Simulation summary

Within r2SCAN, a Ga atom (bonded to 4 O; 3.60 Å from the defect) at interstitial H (charge -1; as H on metal; nearest metals Ga at 1.6 Å, In at 2.3 Å, Zn at 2.7 Å, Ga at 3.0 Å and Ga at 3.0 Å) in underdense amorphous InGaZnO4 of density 4.75 g/cm³ (remark: not checked against measurements; a learned potential made the glass; usually not the lowest form at this charge; includes a lasting rearrangement of the glass; without the cell's charged background, about 0.2 eV higher per unit of positive charge; with the core hole its sign may differ) is found to have a Ga 1s binding energy shift without final-state effects, relative to the Ga average in the defect-free film of -0.26 eV and an initial-state ΔBE(Ga 1s) vs. the same atom without the defect of -0.12 eV.
A Ga atom (bonded to 5 O; to 6 O without the defect; 2.77 Å from the defect) at an O vacancy holding two H (charge +2; as one H on metal and a hydroxyl; the missing O was bonded to 1 In, 1 Ga and 2 Zn; nearest metals Ga at 1.7 Å, Zn at 2.1 Å, Zn at 2.3 Å, In at 2.8 Å and Ga at 3.5 Å) in a-InGaZnO (In:Ga:Zn = 1:3:2) was studied in r2SCAN (remark: not checked against measurements; a learned potential made the glass; without the cell's charged background, about 0.2 eV higher per unit of positive charge; with the core hole its sign may differ), where its Ga 1s binding energy shift without final-state effects, relative to the Ga average in the defect-free film equals 0.32 eV and its initial-state ΔBE(Ga 1s) vs. the same atom without the defect equals 0.28 eV.
A Ga atom (bonded to 4 O; 2.55 Å from the defect) at an O vacancy holding two H (charge +2; as one H on metal and a hydroxyl; the missing O was bonded to 1 In, 2 Ga and 1 Zn; nearest metals Ga at 1.7 Å, Ga at 2.2 Å, In at 2.4 Å, Zn at 2.5 Å and Zn at 3.6 Å) in a-InGaZnO (In:Ga:Zn = 1:2:1) was studied in r2SCAN (remark: not checked against measurements; a learned potential made the glass; without the cell's charged background, about 0.2 eV higher per unit of positive charge; with the core hole its sign may differ), where its Ga 1s binding energy shift without final-state effects, relative to the Ga average in the defect-free film equals -0.10 eV and its initial-state ΔBE(Ga 1s) vs. the same atom without the defect equals 0.01 eV.
A Ga atom (bonded to 5 O; 3.66 Å from the defect) at interstitial H (charge -1; as H on metal; nearest metals In at 1.7 Å, Zn at 2.4 Å, Zn at 2.4 Å, Zn at 2.5 Å and In at 2.8 Å) in a-InGaZnO (In:Ga:Zn = 3:1:2) was studied in r2SCAN (remark: not checked against measurements; a learned potential made the glass; usually not the lowest form at this charge; without the cell's charged background, about 0.2 eV higher per unit of positive charge; with the core hole its sign may differ), where its Ga 1s binding energy shift without final-state effects, relative to the Ga average in the defect-free film equals 0.03 eV and its initial-state ΔBE(Ga 1s) vs. the same atom without the defect equals 0.02 eV.
Within r2SCAN, a Ga atom (neighbours O at 1.82, 1.84, 1.86 and 1.89 Å; nearest metal Zn at 2.87 Å; 2.94 Å from the defect) at interstitial H (charge +1; as a hydroxyl; nearest metals Ga at 2.4 Å, Ga at 2.7 Å, In at 2.7 Å, Zn at 2.8 Å and Ga at 2.9 Å) in a-InGaZnO (In:Ga:Zn = 2:3:1) (remark: not checked against measurements; a learned potential made the glass; without the cell's charged background, about 0.2 eV higher per unit of positive charge; with the core hole its sign may differ) is found to have a Ga 1s binding energy shift without final-state effects, relative to the Ga average in the defect-free film of -0.15 eV and an initial-state ΔBE(Ga 1s) vs. the same atom without the defect of 0.30 eV.
A Ga atom (bonded to 4 O; 2.42 Å from the defect) at interstitial H (charge -1; as a hydroxyl; nearest metals Ga at 2.4 Å, Ga at 2.5 Å, In at 2.6 Å, Ga at 2.7 Å and In at 2.9 Å) in a-InGaZnO (In:Ga:Zn = 1:4:1) was studied in r2SCAN (remark: not checked against measurements; a learned potential made the glass; metals trap two of the electrons, and in HSE06 such forms are almost never as stable as charge +1; includes a lasting rearrangement of the glass; without the cell's charged background, about 0.2 eV higher per unit of positive charge; with the core hole its sign may differ), where its Ga 1s binding energy shift without final-state effects, relative to the Ga average in the defect-free film equals 0.12 eV and its initial-state ΔBE(Ga 1s) vs. the same atom without the defect equals 0.10 eV.
Within r2SCAN, a Ga atom (bonded to 4 O; 2.87 Å from the defect) at interstitial H (charge +1; as a hydroxyl; nearest metals Ga at 2.4 Å, In at 2.5 Å, Zn at 2.8 Å, Ga at 2.9 Å and In at 3.4 Å) in a-InGaZnO (In:Ga:Zn = 2:2:1) (remark: not checked against measurements; a learned potential made the glass; without the cell's charged background, about 0.2 eV higher per unit of positive charge; with the core hole its sign may differ) is found to have a Ga 1s binding energy shift without final-state effects, relative to the Ga average in the defect-free film of 0.10 eV and an initial-state ΔBE(Ga 1s) vs. the same atom without the defect of 0.00 eV.
Within r2SCAN, a Ga atom (bonded to 5 O; to 4 O without the defect; 3.93 Å from the defect) at an O vacancy holding one H (charge -1; as H on metal; the missing O was bonded to 3 Ga; nearest metals Ga at 1.6 Å, Ga at 1.6 Å, Ga at 2.1 Å, Ga at 3.3 Å and Ga at 3.4 Å) in am-Ga2O3 (remark: not checked against measurements; a learned potential made the glass; metals trap two of the electrons, and in HSE06 such forms are almost never as stable as charge +1; without the cell's charged background, about 0.2 eV higher per unit of positive charge; with the core hole its sign may differ) is found to have a Ga 1s binding energy shift without final-state effects, relative to the Ga average in the defect-free film of 0.04 eV and an initial-state ΔBE(Ga 1s) vs. the same atom without the defect of 0.04 eV.
Within r2SCAN, a Ga atom (bonded to 4 O; to 5 O without the defect; 2.12 Å from the defect) at an O vacancy (charge 0; the missing O was bonded to 1 In and 2 Ga; nearest metals Ga at 1.2 Å, In at 1.9 Å, Ga at 2.1 Å, Ga at 3.3 Å and Zn at 3.4 Å) in a-InGaZnO (In:Ga:Zn = 2:1:2) (remark: not checked against measurements; a learned potential made the glass; it may ionize in a larger cell; with the core hole its sign may differ) is found to have a Ga 1s binding energy shift without final-state effects, relative to the Ga average in the defect-free film of 0.05 eV and an initial-state ΔBE(Ga 1s) vs. the same atom without the defect of 0.39 eV.
Within r2SCAN, a Ga atom (bonded to 4 O; 3.29 Å from the defect) at interstitial H (charge +1; as a hydroxyl; nearest metals In at 2.7 Å, In at 2.7 Å, In at 2.9 Å, Ga at 2.9 Å and In at 3.0 Å) in amorphous In-Ga-O with In:Ga = 1:1 (remark: not checked against measurements; a learned potential made the glass; without the cell's charged background, about 0.2 eV higher per unit of positive charge; with the core hole its sign may differ) is found to have a Ga 1s binding energy shift without final-state effects, relative to the Ga average in the defect-free film of -0.06 eV and an initial-state ΔBE(Ga 1s) vs. the same atom without the defect of 0.00 eV.
A Ga atom (bonded to 5 O; 3.75 Å from the defect) at interstitial H (charge -1; as a hydroxyl; nearest metals Zn at 2.6 Å, Zn at 2.6 Å, Zn at 2.6 Å, Zn at 2.7 Å and Zn at 2.7 Å) in amorphous Ga-Zn-O with Ga:Zn = 2:1 was studied in r2SCAN (remark: not checked against measurements; a learned potential made the glass; metals trap two of the electrons, and in HSE06 such forms are almost never as stable as charge +1; includes a lasting rearrangement of the glass; without the cell's charged background, about 0.2 eV higher per unit of positive charge; with the core hole its sign may differ), where its Ga 1s binding energy shift without final-state effects, relative to the Ga average in the defect-free film equals -0.41 eV and its initial-state ΔBE(Ga 1s) vs. the same atom without the defect equals 0.02 eV.
Within r2SCAN, a Ga atom (bonded to 4 O; 3.72 Å from the defect) at an O vacancy (charge 0; the missing O was bonded to 2 In and 1 Ga; nearest metals In at 1.7 Å, In at 1.8 Å, Ga at 2.4 Å, In at 3.0 Å and Ga at 3.4 Å) in a-InGaZnO (In:Ga:Zn = 3:2:1) (remark: not checked against measurements; a learned potential made the glass; with the core hole its sign may differ) is found to have a Ga 1s binding energy shift without final-state effects, relative to the Ga average in the defect-free film of 0.01 eV and an initial-state ΔBE(Ga 1s) vs. the same atom without the defect of -0.05 eV.
Within r2SCAN, a Ga atom (bonded to 5 O; to 6 O without the defect; 3.65 Å from the defect) at interstitial H (charge -1; as a hydroxyl; nearest metals In at 2.6 Å, In at 2.7 Å, Ga at 2.9 Å, Ga at 3.0 Å and Ga at 3.2 Å) in amorphous In-Ga-O with In:Ga = 1:2 (remark: not checked against measurements; a learned potential made the glass; metals trap two of the electrons, and in HSE06 such forms are almost never as stable as charge +1; includes a lasting rearrangement of the glass; without the cell's charged background, about 0.2 eV higher per unit of positive charge; with the core hole its sign may differ) is found to have a Ga 1s binding energy shift without final-state effects, relative to the Ga average in the defect-free film of -0.34 eV and an initial-state ΔBE(Ga 1s) vs. the same atom without the defect of 0.06 eV.
Within r2SCAN, a Ga atom (bonded to 5 O; 3.24 Å from the defect) at interstitial H (charge -1; as H on metal; nearest metals Ga at 1.6 Å, Ga at 2.6 Å, Ga at 3.1 Å, Ga at 3.2 Å and Ga at 3.3 Å) in amorphous In-Ga-O with In:Ga = 1:5 (remark: not checked against measurements; a learned potential made the glass; usually not the lowest form at this charge; without the cell's charged background, about 0.2 eV higher per unit of positive charge; with the core hole its sign may differ) is found to have a Ga 1s binding energy shift without final-state effects, relative to the Ga average in the defect-free film of 0.03 eV and an initial-state ΔBE(Ga 1s) vs. the same atom without the defect of -0.06 eV.
A Ga atom (neighbours O at 1.80, 1.89 and 1.89 Å; H at 1.60 Å; nearest metal Zn at 3.04 Å; 1.6 Å from the defect) at an O vacancy holding two H (charge +2; as one H on metal and a hydroxyl; the missing O was bonded to 1 Ga and 3 Zn; nearest metals Ga at 1.7 Å, Zn at 2.0 Å, Zn at 2.1 Å, Zn at 2.4 Å and Ga at 3.3 Å) in a-InGaZnO (In:Ga:Zn = 1:3:6) was studied in r2SCAN (remark: not checked against measurements; a learned potential made the glass; includes a lasting rearrangement of the glass; without the cell's charged background, about 0.2 eV higher per unit of positive charge; with the core hole its sign may differ), where its Ga 1s binding energy shift without final-state effects, relative to the Ga average in the defect-free film equals 0.79 eV and its initial-state ΔBE(Ga 1s) vs. the same atom without the defect equals 0.78 eV.
A Ga atom (bonded to 4 O; 3.17 Å from the defect) at interstitial H (charge -1; as H on metal; nearest metals Ga at 1.8 Å, In at 2.0 Å, Zn at 2.5 Å, In at 3.1 Å and Ga at 3.2 Å) in a-InGaZnO (In:Ga:Zn = 2:1:1) was studied in r2SCAN (remark: not checked against measurements; a learned potential made the glass; usually not the lowest form at this charge; without the cell's charged background, about 0.2 eV higher per unit of positive charge; with the core hole its sign may differ), where its Ga 1s binding energy shift without final-state effects, relative to the Ga average in the defect-free film equals -0.08 eV and its initial-state ΔBE(Ga 1s) vs. the same atom without the defect equals -0.04 eV.